gaseous MnI3, name: manganese triiodide
functional: binary-encounter-Bethe (BEB) theory on G0W0 levels//ωB97X-D3(BJ)
remark: not checked against measurements; spin-contaminated
electron-impact total ionization cross section (TICS) at 10 eV: 0.249 Å²
electron-impact total ionization cross section (TICS) at 12 eV: 2.27 Å²
electron-impact total ionization cross section (TICS) at 15 eV: 6.04 Å²
electron-impact total ionization cross section (TICS) at 20 eV: 10.8 Å²
electron-impact total ionization cross section (TICS) at 30 eV: 16.4 Å²
electron-impact total ionization cross section (TICS) at 50 eV: 19.5 Å²

SiFI₃* dissociation to SiI₃* and F* on C54-phase TiSi₂(131) with mixed Si/Ti termination (indexed with a < b < c)
functional: harmonic transition-state theory on optB88-vdW//rev-vdW-DF2
remark: the same calculation in rev-vdW-DF2 missed its lab check on barriers; an adsorbate has partly split; close to its periodic image, so may depend on the cell's size; the path may rise further; it probably has a faster way to split; only an estimate, as no saddle converged
log10 of the forward rate constant in s⁻¹ at 200 °C: 5.1
log10 of the forward rate constant in s⁻¹ at 300 °C: 6.3
log10 of the forward rate constant in s⁻¹ at 400 °C: 7.2

rhodium aluminide in Pm3̄m, cubic, Ta diffusion via vacancies, at a Rh lattice site with a paired Rh vacancy, rich limits bounded by the pure elements or by spontaneously forming vacancies, no competing compounds included
functional: DFT-r2SCAN
remark: this method missed its lab check; an upper bound; diffusion in real samples may be far faster
Rh-rich activation energy for diffusion via equilibrium vacancies: 5.31 eV
Al-rich activation energy for diffusion via equilibrium vacancies: 3.53 eV

*CH₂CHCC → *CHCHCC + *H on the Al/Ru-terminated RuAl(110) facet
functional: rev-vdW-DF2
remark: not checked against measurements
reaction energy E_rxn, non-interacting separate adsorbates: -0.31 eV

bare Cu(111), Si atom (bonded to 2 F, and to 3 Cu of the surface) of intact adsorbed SiF2, coverage 1.14 per nm²
functional: r2SCAN ΔSCF on r2SCAN+rVV10 geometries
remark: its lab check passed, but had no case like this
binding energy of the Si 2p3/2 photoemission line (zero at the Fermi level, calibrated using one measured line): 100.87 eV

amorphous 1:4:1 indium-gallium-zinc oxide, O atom (bonded to 2 Ga and 1 Zn at 1.81 to 1.95 Å), melt-quench model no. 6, without defects
functional: HSE06 on r2SCAN geometries
remark: such values missed their lab check; a learned potential made the glass
oxygen-17 quadrupolar coupling C_Q: 5.18 MHz

CH₃CH₂OH on Ir(111) with 1.9 preadsorbed MeCp ligands per nm², lateral cell area: 1.61 nm²
functional: r2SCAN+rVV10//rev-vdW-DF2
remark: the same calculation in rev-vdW-DF2 missed its lab check on clean surfaces; the clean surface's cell may differ in width; it binds differently on the clean surface
adsorption energy relative to that on the clean surface (positive = destabilized): 0.20 eV

amorphous SiO2 with 4.1 F per nm², N atom (bonded to 2 C and Mo, and to Si of the surface) of intact adsorbed Mo(NtBu)2(NMe2)2, coverage 0.69 per nm²
functional: r2SCAN+rVV10
remark: one small patch, and a learned potential made the glass; the surface is metastable, as it has a lower form
interatomic distance between bonded N and C atoms: 1.48 Å
interatomic distance between bonded N and Mo atoms: 2.22 Å
adsorbate–surface N–Si bond length: 1.93 Å
height along the surface normal, measured from the adsorbate-free slab's topmost heavy atom: 1.0 Å

ligand redistribution MoO₂(CH₃)Br(g) + Al(CH₃)₃(g) → MoO₂(CH₃)₂(g) + Al(CH₃)₂Br(g)
functional: transition-state theory with Eckart tunneling on PW6B95-D3(BJ)//ωB97X-D3(BJ)
remark: not checked against measurements; a lower saddle may exist; overstated, as the saddle lies below the reactants
log₁₀ of the rate coefficient in cm³ molecule⁻¹ s⁻¹ at 100 °C in the high-pressure limit: -10.1
log₁₀ of the rate coefficient in cm³ molecule⁻¹ s⁻¹ at 200 °C in the high-pressure limit: -11.3
log₁₀ of the rate coefficient in cm³ molecule⁻¹ s⁻¹ at 300 °C in the high-pressure limit: -12.1
log₁₀ of the rate coefficient in cm³ molecule⁻¹ s⁻¹ at 400 °C in the high-pressure limit: -12.7

stibnite antimony(III) sulfide, substitutional W on the Sb site (W_Sb), Wyckoff position 4c, coordinated by 5 S at an average distance of 2.70 Å
functional: r2SCAN+rVV10 with HSE06 band edges
highest stable charge state: 3 e

ordered Hf₀.₅Zr₀.₅O₂ in Pc, monoclinic, complex formed by substitutional Al on the Hf site and substitutional Sr on the Hf site (Al_Hf–Sr_Hf), polar orthorhombic phase, alternating Hf/Zr (001) layers, charge state -3
functional: DFT-r2SCAN
remark: such values missed their lab check
defect-induced change in the 1s binding energy of one oxygen atom 3.4 Å from the center of the defect (initial-state model, relative to the perfect crystal): -0.81 eV
initial-state O 1s BE shift vs. pristine bulk (one atom at 3.6 Å from the defect center, lower-valued of 2 distinct environments there): -1.19 eV
initial-state O 1s core-level binding energy shift relative to the pristine crystal for an atom 3.6 Å from the defect center (higher value of 2 inequivalent site types at that distance): -0.41 eV
defect-induced change in the 1s binding energy of one oxygen atom 3.8 Å from the center of the defect (initial-state model, relative to the perfect crystal): -0.31 eV
defect-induced change in the 1s binding energy of one oxygen atom 4.0 Å from the center of the defect (initial-state model, relative to the perfect crystal): -0.73 eV
initial-state O 1s BE shift vs. pristine bulk (one atom at 4.1 Å from the defect center, lower-valued of 2 distinct environments there): -0.83 eV

reaction TiCp2* → Ti(cyclo[CCHCHCHCH])(Cp)* + H* on Si/Ti-terminated Ti5Si3(0001)
functional: harmonic transition-state theory on r2SCAN+rVV10//rev-vdW-DF2
remark: the same calculation in rev-vdW-DF2 missed its lab check on barriers; run without spin, with rev-vdW-DF2's change with spin added; the program warned about an electronic state
log10 of the forward rate constant in s⁻¹ at 200 °C: 5.7
log10 of the forward rate constant in s⁻¹ at 300 °C: 6.9
log10 of the forward rate constant in s⁻¹ at 400 °C: 7.7

clean monoclinic HfO₂(1̄11), reaction SiH2(NEt2)2 → SiH2(NEt2)* + NEt2* (dissociative adsorption), lateral cell area of 1.31 nm²
functional: RPBE//r2SCAN+rVV10
remark: not checked against measurements
adsorption energy before reaction, E(adsorbed) − E(separated): 1.11 eV
E(product) − E(separated reactants): 0.89 eV
E_rxn at the most stable site found (product vs. separated reactants): 0.17 eV

the aqueous conversion of [Hg(C2H7NO)2]²⁺ (roughly seesaw, singlet, ligand bound by 2 alcohol OH and 2 amine N, protonated at coordinated alcohol O ×2) to [Hg(C2H7NO)2(H2O)2]²⁺ (seesaw, singlet, ligand bound by 2 amine N, protonated at alcohol O ×2), balanced by liquid water; ligand, in any protonation state: ethanolamine
functional: r2SCAN-D4/SMD//B3LYP-D4 with no outer waters
remark: not checked against measurements
standard free energy change ΔG° at 25 °C: 23.3 kJ mol⁻¹

iridium(IV) oxide in P4₂/mnm, tetragonal, substitutional Zr on the Ir site (Zr_Ir), chemical potentials bounded by the elemental phases or spontaneous vacancy formation, competing compounds not considered
functional: DFT-r2SCAN
remark: not checked against measurements
Zr impurity formation energy in the Ir-rich limit, referenced to bulk Zr: -7.08 eV
Zr impurity formation energy in the O-rich limit, referenced to bulk Zr: -9.94 eV

single Co adatom on the Al(111) surface whose outermost layer is one-quarter Ru
functional: r2SCAN+rVV10
remark: a lower site may have been missed; functionals disagree on its spin; the added element's arrangement is assumed
shortest adatom–Al bond length at the saddle point of the hop with the lowest activation energy: 2.32 Å
Δz from the clean surface's topmost atom, at the saddle point of the hop with the lowest activation energy: 1.59 Å
unsigned Hirshfeld spin moment of the adatom in the transition state for the easiest hop: 1.95 Bohr magnetons

alpha-gallium mononitride, complex formed by substitutional Si on the Ga site and the Ga vacancy (Si_Ga–V_Ga), overall spin moment 2 μB when the defect charge is 0, 1 μB when it is -1
functional: DD-r2SCAN
remark: the spin is unsure
ΔQ in the one-dimensional configuration coordinate diagram (0/-1): 1.74 amu^½ Å
maximum displacement of any atom between the q = 0 and q = -1 geometries: 0.11 Å

polar o-HfO₂ co-doped on the cation sublattice with La (6.25%) and Nb (6.25%), epitaxially strained to the (001) plane of the polar phase at -2% biaxial strain, in its own lowest-energy orientation, single Hf₂₈La₂Nb₂O₆₄ SQS
functional: DFT-PBEsol
remark: not checked against measurements
energy above the polar Pca2_1 film: -21.7 meV per formula unit

Si-P bond hydrolysis of Si(OH)₃-PH₂ (cluster model of P-doped silicon) in water, alternative direct route with no adduct rather than the lowest route found, in neat water with 3 additional explicit waters
functional: r2SCAN-D4/SMD//B3LYP-D4
remark: this method missed its lab check
activation free energy at 25 °C (largest rise from the reactants or any earlier minimum): 82.7 kJ mol⁻¹

the gas-phase dissociation CoCl2(thf)⁺ → CoCl2 + THF⁺, thf: tetrahydrofuran
functional: ωB97M-V//ωB97X-D3(BJ)
remark: not checked against measurements
D(0 K): 1.23 eV

amorphous Si₃N₄ surface terminated with 4.3 NH₂ and 4.3 NH per nm², etch step (*N)2Si(OH)2 + H2O(g) + H2O(g) → (*N)Si(OH)3 + *NH + H2O(g) (H2O breaking the Si-N back bond, with a second H2O as the proton's relay; once the site has reacted with 1 H2O), Si site, starting coordination 2 O (1.65, 1.66 Å) + 2 N (1.74, 1.74 Å), rupture of the 1.74 Å bond, lateral cell area 1.16 nm²
functional: transition-state theory on RPBE//r2SCAN+rVV10
remark: r2SCAN+rVV10 missed its lab check on barriers; its edge-sharing tetrahedra may be unusually reactive; one patch of a glass that a learned potential made; one site of one small amorphous model; the surface is metastable, as it has a lower form
common logarithm of the rate coefficient in s⁻¹ for crossing the barrier from the adsorbed state at 25 °C: -10.0

NHNH adsorbed on Rh(100)
functional: detailed balance with unit sticking on rev-vdW-DF2
remark: this method missed its lab check on binding energies
log10(k_d/s⁻¹) for desorption at 200 °C: -14.6
log10(k_d/s⁻¹) for desorption at 300 °C: -9.0
log10(k_d/s⁻¹) for desorption at 400 °C: -5.1

Ge monovacancy near the interface between HfO₂ and Ge(001), site coordinated to 4 Ge in the Ge layer, 3.2 Å below its upper (001) interface with HfO₂ (interface 1)
functional: TASK
remark: one site in one model; shallow levels aren't counted; includes a wider rearrangement of the stack
stable defect charge at E_F − E_V = 0, with E_V that of Ge: 2 e
defect charge state with the Fermi level at the Ge conduction band edge: -1 e

amorphous Ga-Zn oxide (Ga:Zn = 1:5), O atom (bonded to 1 Ga and 3 Zn; 3.66 Å from the defect) at interstitial H (charge -1; as a hydroxyl; nearest metals Zn at 2.5 Å, Zn at 2.6 Å, Zn at 2.7 Å, Zn at 2.8 Å and Zn at 2.9 Å)
functional: DFT-r2SCAN
remark: not checked against measurements; a learned potential made the glass; metals trap two of the electrons, and in HSE06 such forms are almost never as stable as charge +1; includes a lasting rearrangement of the glass; without the cell's charged background, about 0.2 eV higher per unit of positive charge; with the core hole its sign may differ
ΔE_B(O 1s, initial state) with respect to the pristine-film O average: 0.38 eV
O 1s binding energy shift in the initial-state approximation, relative to the same atom without the defect: -0.19 eV

Al diffusion along the coincident-site Mo(110)/TaN(0001) heterointerface (Ta-terminated, WC-type TaN), 15:14 coincidence cell, rotation angle 0.4°, TaN strained by 1.4% and -0.7%
functional: RPBE
remark: the same calculation in r2SCAN missed its lab check; an idealized interface
excess energy of Al on a substitutional site over the most favorable Al configuration there: 0.00 eV
energy of substitutional Al paired with an Mo-site vacancy, relative to the lowest-energy Al state there: 2.53 eV

monoclinic zirconium oxide in P2₁/c, monoclinic, complex formed by substitutional Al on the Zr site and a F interstitial defect (Al_Zr–Fᵢ), charge -1, spin 1/2, about C1 symmetry, nucleus: Al with 5 O at 1.83 to 2.14 Å, part of the defect, 3.62 Å from the atom with the most spin
functional: DFT-HSE06
remark: this charge is never the stable one; the isotropic part lacks core polarization
principal ²⁷Al hyperfine coupling of smallest magnitude: 0.41 MHz
intermediate-magnitude principal component of A(²⁷Al): -0.51 MHz
largest-magnitude principal value of the ²⁷Al hyperfine tensor: -0.55 MHz

gas-phase dissociative ionization e⁻ + Se(NEt2)(OH) → Se(NEt2) + OH⁺ + 2 e⁻
functional: PBE0-D3(BJ)//ωB97X-D3(BJ)
remark: not checked against measurements
thermochemical threshold at 0 K: 15.43 eV

7-cation-layer α-Al₂O₃(0001) slab (corundum, R3̄c) in vacuum, indexed on a 4.8 × 4.8 × 13.0 Å cell, 2×2 cell, bare, 1 In for Al per 78 Å² cell, dopants in the middle layers
functional: LDA on r2SCAN+rVV10 geometries
remark: not checked against measurements
solution energy (taking up bixbyite In2O3 and giving off corundum): 1.220 eV per In
absolute change on doping in the vacuum-level difference between the two faces: 0.19 eV

reaction of HF(aq) with the low-k SiOCH model cluster Si(CH₃)(OH)₂-OSiH₃ that cleaves the Si–O bond, 2 extra explicit H2O, [etchant] = 1 M, associative pathway
functional: LC-ωPBE-D3(BJ)/SMD//B3LYP-D4
remark: this method missed its lab check; the change with temperature is unreliable
log10(k_Eyring/s⁻¹) per bond at 80 °C with 1 mol/L etchant: 0.4

HfF₄(1̄11), reaction Hf* + 4 F* + 2 H(Me2amd)(g) → Hf vacancy + HfF2(Me2amd)2(g) + 2 HF(g) (Me2amd = N,N'-dimethylacetamidinate) at a top Hf atom (originally bonded to 6 F), A = 1.78 nm² per surface cell
functional: rev-vdW-DF2//r2SCAN+rVV10
remark: r2SCAN+rVV10 missed its lab check on which materials etch
overall reaction energy per atom removed: 3.06 eV

cubic yttrium(III) oxide, complex formed by substitutional Hf on the Y site and the O vacancy (Hf_Y–V_O), charge 0, spin 1/2, on the Y site with 6 O at a mean 2.28 Å, about C1 symmetry, nucleus: Y with 5 O at 2.27 to 2.34 Å, 3.92 Å from the atom with the most spin
functional: PBEsol on HSE06 geometries
net unpaired spin inside the atomic Voronoi polyhedron: 0.205 electrons

CH₃OH on Ru(0001) in the presence of preadsorbed Cp (1.3 × 10¹⁴ cm⁻²), lateral cell area: 1.59 nm²
functional: rev-vdW-DF2
net Bader charge of the adsorbate: -0.01 e
Δφ on adsorption: -0.32 eV
maximum harmonic vibrational wavenumber of the adsorbate: 3423 1/cm